First-principles data

[BEEF-vdW] Ti5Ga2Sn in Fmmm, neutral Sn_{Ti} center (site 3 of 3), pure-element reservoirs, 32-atom supercell (remark: doubtful: it includes the strain energy of another functional's geometry): defect formation energy = 1.3 eV
[DFT-r2SCAN] La6As3TeSe2 in P-1, neutral As vacancy (site 2 of 2), 36-atom cell, from the pure elements: defect formation energy = 4.6 eV
[PET-OMat-S (machine-learned potential)] ordered Cd0.875Hg0.125Se0.875Te0.125 in Cm, neutral V_{Cd} center (site 2 of 7), pure-element reservoirs, 32-atom supercell: defect formation energy = 3.0 eV
[SevenNet-l3i5 (machine-learned potential)] Ga5AlNP5 in Pm, neutral P-on-Ga antisite (site 1 of 5), 24-atom cell, from the pure elements: defect formation energy = 1.3 eV
[DFT-PBEsol] ordered Ga0.75Al0.25Sb in P-4m2, neutral F_{i} center, pure-element reservoirs, 32-atom supercell (remark: doubtful): defect formation energy = -2.3 eV
[MACE-MPA-0 (machine-learned potential)] ordered Hf0.25Ti0.75O2 in Cm, neutral Hf_{Ti} center (site 3 of 3), pure-element reservoirs, 36-atom supercell: defect formation energy = -1.5 eV
[DFT-r2SCAN] TiAl2 in P6_3/mmc, neutral V_{Al} center (site 2 of 2), Ti-rich limit, 36-atom supercell: defect formation energy = 0.6 eV
[DFT-r2SCAN] YAg5 in F-43m, neutral Y_{Ag} center (6-fold site), Ag-rich limit, 24-atom supercell: defect formation energy = 1.4 eV
[TPSS] Ti4CSb2P in P-3m1, neutral O_{i} center, pure-element reservoirs, 32-atom supercell (remark: doubtful: it includes the strain energy of another functional's geometry): defect formation energy = -1.0 eV
[DFT-HSE06] WIr3 in Pm-3m, neutral Ir_{W} center, W-rich limit, 32-atom supercell (remark: doubtful: it includes the strain energy of another functional's geometry): defect formation energy = 1.6 eV
[MACE-MPA-0 (machine-learned potential)] Ge4Si7C in R3, neutral V_{Si} center (site 2 of 5), pure-element reservoirs, 24-atom supercell: defect formation energy = 1.8 eV
[r2SCAN+D3(BJ)] Ba2AuO2Cl in R-3m, neutral V_{Au} center, pure-element reservoirs, 42-atom supercell: defect formation energy = 2.1 eV
[PET-OMat-S (machine-learned potential)] zinc(II) selenide (ZnSe) in R3m, neutral V_{Se} center (site 2 of 4), Se-rich limit, 32-atom supercell: defect formation energy = 3.5 eV
[DFT-HSE06] Ga3Al5Sb8 in R3m, neutral Ga vacancy (site 3 of 3), 48-atom cell, from the pure elements (remark: doubtful: it includes the strain energy of another functional's geometry): defect formation energy = 3.2 eV
[DFT-HSE06] TiMo6Al in C2/m, neutral C interstitial, 24-atom cell, from the pure elements (remark: doubtful: it includes the strain energy of another functional's geometry): defect formation energy = 0.1 eV
[DFT-PBEsol] Nb2Pt9Al in P4/mmm, neutral V_{Pt} center (site 1 of 4), pure-element reservoirs, 24-atom supercell: defect formation energy = 1.6 eV
[DFT-r2SCAN] cobalt antimonate (CoSb2O6) in P-31m, neutral V_{Sb} center, pure-element reservoirs, 27-atom supercell (remark: not the ground state): defect formation energy = 8.6 eV
[DFT-r2SCAN] BaCo2Ga9 in P6/mmm, neutral Ga vacancy (2-fold site), 24-atom cell, from the pure elements: defect formation energy = 1.9 eV
[SCAN+rVV10] ordered In0.375Ga0.625Sb in P3m1, neutral V_{Sb} center (site 8 of 8), pure-element reservoirs, 48-atom supercell (remark: doubtful: it includes the strain energy of another functional's geometry): defect formation energy = 1.9 eV
[DFT-r2SCAN] Zr3Ge in P1, neutral Zr_{Ge} center, Zr-rich limit, 32-atom supercell: defect formation energy = 0.9 eV
[DFT-PBEsol] ordered Sn0.25Ge0.25Si0.5O2 in P2, neutral V_{O} center (site 1 of 4), pure-element reservoirs, 24-atom supercell: defect formation energy = 4.5 eV
[DFT-HSE06] HfNbTi2O8 in Pmm2, neutral V_{Ti} center (site 2 of 2), pure-element reservoirs, 24-atom supercell (remark: doubtful: it includes the strain energy of another functional's geometry): defect formation energy = 9.3 eV
[DFT-PBEsol] Ta3Nb5P8 in P1, neutral Nb-on-Ta antisite (site 2 of 2), 32-atom cell, from the pure elements: defect formation energy = -0.1 eV
[PET-OMAD-S (machine-learned potential)] Hf2Cr3Ir in P63/mmc, neutral Hf vacancy, 36-atom cell, from the pure elements: defect formation energy = 3.8 eV